First-principles data

InBi(001) (P4/nmm) on a Nb$_3$Au(100) (Pm-3n) substrate; r²SCAN+rVV10; work of separation: 2.31 J/m2; minimum interfacial distance: 2.77 Å; CPD: 0.35 eV
ZnS(100) (F-43m) on a Ca$_4$Sb$_2$O(001) (I4/mmm) substrate; r²SCAN+rVV10; work of separation: 0.93 J/m2; minimum interfacial distance: 2.54 Å; interfacial dipole: 0.32 eV
LaZn$_5$(10-10) (P6/mmm) on a MoN(10-11) (P6$_3$mc) substrate; r²SCAN+rVV10; work of separation: 2.67 J/m2; minimum interfacial distance: 2.16 Å; CPD: -0.64 eV
CuInS$_2$(110) (I-42d) on a HfSe$_3$(001) (P2$_1$/m) substrate; r²SCAN+rVV10; work of separation: 0.39 J/m2; minimum interfacial distance: 2.86 Å; interfacial dipole: -0.11 eV
LaCd(100) (Pm-3m) on a CaSb$_2$O$_6$(10-11) (P-31m) substrate; r²SCAN+rVV10 (remark: this method failed a lab check: work of separation); work of separation: 4.28 J/m2
F-43m BN(110) on P-3m1 AgScSe2(10-12); r²SCAN+rVV10; work of separation: 0.48 J/m2; minimum interfacial distance: 2.22 Å; interfacial dipole: -0.16 eV
Gd$_3$GaO$_6$(110) (Cmc2$_1$) on a Bi$_2$Se$_3$O$_{10}$(100) (C2/c) substrate; r²SCAN+rVV10; work of separation: 0.67 J/m2; minimum interfacial distance: 1.79 Å; interfacial dipole: -1.12 eV
Pm-3m HfRu(110) on Pnma GdGaO3(001); r²SCAN+rVV10 (remark: this method failed a lab check: work of separation); work of separation: 2.93 J/m2
ZrTe$_2$(0001) (P-3m1) on a CdS(111)A (F-43m) substrate; r²SCAN+rVV10 (remark: this method failed a lab check: work of separation); work of separation: 0.38 J/m2
TmMg(110) (Pm-3m) on a Zn$_2$SnO$_4$(001) (Imma) [spinel (100)] substrate; r²SCAN+rVV10 (remark: this method failed a lab check: work of separation); work of separation: 3.51 J/m2
CuAl(001) (C2/m) on a MnGa(001) (P4/mmm) substrate; r²SCAN+rVV10; work of separation: 3.89 J/m2; minimum interfacial distance: 2.57 Å
In$_2$Ge$_2$O$_7$(010) (C2/m) on a Ca$_2$ZnN$_2$(001) (I4/mmm) substrate; r²SCAN+rVV10; work of separation: 1.63 J/m2; minimum interfacial distance: 2.12 Å; interfacial dipole: 2.23 eV
Co(10-11) (P6$_3$/mmc) on a Rh(111) (Fm-3m) substrate; r²SCAN+rVV10; work of separation: 5.12 J/m2; minimum interfacial distance: 2.41 Å; CPD: -0.30 eV
RbBr(110) (Fm-3m) on a Dy$_2$O$_2$Te(103) (I4/mmm) substrate; r²SCAN+rVV10; work of separation: 0.38 J/m2; minimum interfacial distance: 2.82 Å; interfacial dipole: -0.89 eV
BiFeO$_3$(11-20) (R3c) on a ZnS(110) (F-43m) substrate; r²SCAN+rVV10; work of separation: 1.04 J/m2; minimum interfacial distance: 1.98 Å; interfacial dipole: -0.49 eV
Nb$_3$Sn(110) (Pm-3n) on a PtO$_2$(010) (Pnnm) substrate; r²SCAN+rVV10 (remark: this method failed a lab check: work of separation); work of separation: 7.54 J/m2
ZrSiSe(001) (P4/nmm) on a NaHoS$_2$(10-14) (R-3m) substrate; r²SCAN+rVV10 (remark: this method failed a lab check: work of separation); work of separation: 0.36 J/m2
MgSe(100) (Fm-3m) on a Sr$_3$V$_2$O$_8$(01-12) (R-3m) substrate; r²SCAN+rVV10; work of separation: 0.85 J/m2; minimum interfacial distance: 2.04 Å; interfacial dipole: 1.67 eV
CoAl(110)/polar orthorhombic hafnia-structured HfO$_2$(210) stack; r²SCAN+rVV10 (remark: this method failed a lab check: a work of adhesion's change between two substrates); work of separation: 1.36 J/m2; W$_{ad}$ (capped at 2γ_metal): 1.36 J/m2; contact angle (CA): 119 °
Mg(10-10) (P6$_3$/mmc) on a ZrNi$_3$(10-11) (P6$_3$/mmc) substrate; r²SCAN+rVV10; work of separation: 3.39 J/m2; minimum interfacial distance: 2.44 Å; CPD: -1.02 eV
HgCdTe$_2$(100) (P-4m2) [zincblende (110)] on a ZnGeP$_2$(110) (I-42d) substrate; r²SCAN+rVV10; work of separation: 0.61 J/m2; minimum interfacial distance: 2.41 Å; interfacial dipole: -0.39 eV
Si(100) (Fd-3m) on a GaN(11-20) (P6$_3$mc) substrate; r²SCAN+rVV10; work of separation: 2.26 J/m2; minimum interfacial distance: 1.79 Å; interfacial dipole: 0.83 eV
NbN(10-10) (P-6m2) on a HoS(100) (Fm-3m) substrate; r²SCAN+rVV10; work of separation: 2.02 J/m2; minimum interfacial distance: 2.23 Å; CPD: 3.36 eV
Th(100) (Fm-3m) on a ZnS(10-10) (P6$_3$mc) [4H polytype] substrate; r²SCAN+rVV10 (remark: this method failed a lab check: work of separation); work of separation: 1.80 J/m2